{"formula": "B10 Mn3", "sg": "P-1", "xc": "r²SCAN", "total magnetic moment per atom [μB/atom]": 0.00}